First-principles data

MACE-MPA-0 (machine-learned potential) run on Hf5Zr3N2 in C2/c, neutral Hf vacancy (12-fold site), 40-atom cell, from the pure elements finished: formation energy = 2.35 eV
N12 run on CsFeI4 (caesium tetraiodoferrate(III)) in P21/c, Se at the I position (Se_I) (site 4 of 4), 1 out of 16 (remark: not the ground state) finished: net spin moment of the cell = 19 μB, largest spin moment on one atom = 3.400 μB
r2SCAN meta-GGA run on Y6Al2C, (111) film, about 11 Å thick (on the ordered crystal's own axes), with Sn for the outermost Al finished: work function = 3.53 eV
DFT (PBEsol) run on In8As3Sb5 in R3m, neutral missing In atom (v_In) (site 2 of 8), calculated in a cell of 48 atoms (remark: doubtful: the moment doesn't fit the electron count, so bands are partly filled on this k-mesh) finished: net spin moment of the cell = 0.580 μB, largest spin moment on one atom = 0.047 μB
GAM run on NiAg2Zn5 in I4/mmm, (100) surface, 4.0 Å film finished: calculated band gap = 0.00 eV
DFT (PBEsol) run on WMo2Ru5 in Fmm2, neutral antisite Ru on the Mo sublattice (Ru_Mo), calculated in a cell of 32 atoms finished: density of states within about 0.4 eV of the Fermi level = 0.840 states/eV per atom
r2SCAN meta-GGA run on Sr3In4Ga2 (010) surface in C2/m, 9.7 Å thick finished: surface energy = 0.75 J/m²
PET-OMat-S (machine-learned potential) run on Ag2SnSTe2 in Cmc21 finished: formation energy = -0.17 eV per atom
HSE06 hybrid DFT run on TiMo2W3PtAl in P1 finished: density of states within about 0.4 eV of the Fermi level = 0.626 states/eV per atom, shear modulus (Hill average) = 120.4 GPa, Young's modulus (Hill average) = 312.9 GPa, highest zone-centre vibration of the computed cell = 359.5 cm⁻¹, Poisson's ratio (Hill average) = 0.299, longitudinal speed of sound in a polycrystal = 5.541 km/s
r²SCAN+D3(BJ) run on Hf4ZrS2Se8 in P3m1, neutral missing Se atom (v_Se) (site 6 of 8), calculated in a cell of 45 atoms (remark: doubtful) finished: net spin moment of the cell = 0.043 μB, largest spin moment on one atom = 0.025 μB
DFT (PBEsol) run on Sc2Pt4SiGe in Amm2 finished: longitudinal speed of sound in a polycrystal = 4.723 km/s, transverse speed of sound in a polycrystal = 2.391 km/s, elastic Debye temperature = 316.9 K
HSE06+D3(BJ) run on Hf3ZrS5Te3 in Pm, neutral missing Te atom (v_Te) (next to 1 Hf and 2 Zr), calculated in a cell of 24 atoms (remark: doubtful: a hybrid seldom loses a moment, so this one has probably kept a false state from its start) finished: calculated gap between filled and empty levels = 0.000 eV, net spin moment of the cell = 0.000 μB, largest spin moment on one atom = 0.045 μB